Simulation summary

## Zr0.8Hf0.2O2 in contact with Ga2AsSb
r²SCAN results
remark: a learned potential made the glass; this method failed its lab check
insulator density: 6.106 g/cm³
insulator's optical permittivity: 4.510

## La0.6Y0.4O1.5 in contact with 4H-SiC
r²SCAN results
remark: a learned potential made the glass
insulator density: 5.684 g/cm³
insulator's optical permittivity: 4.064

## Ba2Lu2O5 in contact with GaN
r²SCAN results
remark: a learned potential made the glass
insulator density: 6.746 g/cm³
insulator's optical permittivity: 3.490

## Ga0.6Si0.4O1.7 in contact with 4H-SiC
r²SCAN results
remark: a learned potential made the glass
insulator density: 3.469 g/cm³
insulator's optical permittivity: 2.606

## Hf0.6Mg0.4O1.6 in contact with ML WS2
r²SCAN results
remark: a learned potential made the glass; this method failed its lab check
insulator density: 7.271 g/cm³
insulator's optical permittivity: 3.674

## amorphous B0.7Sr0.3O1.35 on GaN
r²SCAN results
remark: a learned potential made the glass
insulator density: 2.665 g/cm³
insulator's optical permittivity: 2.302

## Hf0.6La0.4O1.31N0.33 in contact with GaN
r²SCAN results
remark: a learned potential made the glass
insulator density: 7.930 g/cm³
insulator's optical permittivity: 4.691

## Zn0.9Hf0.1O1.1 in contact with Ge
r²SCAN results
remark: a learned potential made the glass; this method failed its lab check
insulator density: 5.945 g/cm³
insulator's optical permittivity: 4.163

## Pr2Zr2O7 in contact with GaN
r²SCAN results
remark: a learned potential made the glass
insulator density: 5.967 g/cm³
insulator's optical permittivity: 4.306

## Be0.6Hf0.4O1.4 in contact with Ge
r²SCAN results
remark: a learned potential made the glass; this method failed its lab check
insulator density: 6.359 g/cm³
insulator's optical permittivity: 3.496

## amorphous Hf0.7Ga0.3O1.85 on In2AsP
r²SCAN results
remark: a learned potential made the glass; this method failed its lab check
insulator density: 7.637 g/cm³
insulator's optical permittivity: 3.803

## Tb0.8Si0.2O1.6 in contact with GaN
r²SCAN results
remark: a learned potential made the glass
insulator density: 6.935 g/cm³
insulator's optical permittivity: 3.522

## Ta0.9Al0.1O2.4 in contact with 4H-SiC
r²SCAN results
remark: a learned potential made the glass
insulator density: 6.533 g/cm³
insulator's optical permittivity: 3.785

## Hf2Pr2O7 in contact with GaN
r²SCAN results
remark: a learned potential made the glass
insulator density: 7.497 g/cm³
insulator's optical permittivity: 4.016

## Lu0.8Hf0.2O1.6 in contact with ML WS2
r²SCAN results
remark: a learned potential made the glass; this method failed its lab check
insulator density: 9.292 g/cm³
insulator's optical permittivity: 3.752

## Si0.9Ba0.1O1.9 in contact with InAlAs2
r²SCAN results
remark: a learned potential made the glass; this method failed its lab check
insulator density: 2.649 g/cm³
insulator's optical permittivity: 2.272

## Si0.9Hf0.1O2 in contact with 4H-SiC
r²SCAN results
remark: a learned potential made the glass
insulator density: 2.778 g/cm³
insulator's optical permittivity: 2.253

## Ga2Zn2O5 in contact with 4H-SiC
r²SCAN results
remark: a learned potential made the glass
insulator density: 5.044 g/cm³
insulator's optical permittivity: 3.634

## B0.8Hf0.2O1.37N0.15 in contact with ML WSe2
r²SCAN results
remark: a learned potential made the glass; this method failed its lab check
insulator density: 3.399 g/cm³
insulator's optical permittivity: 2.592

## amorphous Hf2La2O7 on InGaP2
r²SCAN results
remark: a learned potential made the glass; this method failed its lab check
insulator density: 7.391 g/cm³
insulator's optical permittivity: 4.081

## amorphous Zr0.7Al0.3O1.85 on 4H-SiC
r²SCAN results
remark: a learned potential made the glass
insulator density: 4.710 g/cm³
insulator's optical permittivity: 4.056

## Y2O3 in contact with AlGaAs2
r²SCAN results
remark: a learned potential made the glass; this method failed its lab check
insulator density: 4.997 g/cm³
insulator's optical permittivity: 3.810

## amorphous Zn0.6Zr0.4O0.85N0.37 on InGaAs2
r²SCAN results
remark: a learned potential made the glass; this method failed its lab check
insulator density: 5.339 g/cm³
insulator's optical permittivity: 4.975

## amorphous Mg0.7Al0.3O1.15 on monolayer MoS2
r²SCAN results
remark: a learned potential made the glass; this method failed its lab check
insulator density: 2.891 g/cm³
insulator's optical permittivity: 2.761

## Si0.6Ti0.4O1.22N0.52 in contact with GaN
r²SCAN results
remark: a learned potential made the glass
insulator density: 2.702 g/cm³
insulator's optical permittivity: 3.444

## Hf0.7B0.3O1.85 in contact with ML MoS2
r²SCAN results
remark: a learned potential made the glass; this method failed its lab check
insulator density: 7.058 g/cm³
insulator's optical permittivity: 3.530

## ZrO2 in contact with SiGe3
r²SCAN results
remark: a learned potential made the glass; this method failed its lab check
insulator density: 5.262 g/cm³
insulator's optical permittivity: 4.525

## Nd0.7Y0.3O1.5 in contact with 4H-SiC
r²SCAN results
remark: a learned potential made the glass
insulator density: 6.015 g/cm³
insulator's optical permittivity: 3.957

## Ta0.6Ga0.4O2.1 in contact with Si
r²SCAN results
remark: a learned potential made the glass; this method failed its lab check
insulator density: 6.001 g/cm³
insulator's optical permittivity: 3.448

## amorphous Si1O0.8N0.8 on SiGe3
r²SCAN results
remark: a learned potential made the glass; this method failed its lab check
insulator density: 2.489 g/cm³
insulator's optical permittivity: 2.884

## B0.5Mg0.5O0.91N0.23 in contact with 4H-SiC
r²SCAN results
remark: a learned potential made the glass
insulator density: 2.307 g/cm³
insulator's optical permittivity: 2.540

## La0.9Ga0.1O1.5 in contact with SiGe
r²SCAN results
remark: a learned potential made the glass; this method failed its lab check
insulator density: 5.923 g/cm³
insulator's optical permittivity: 4.072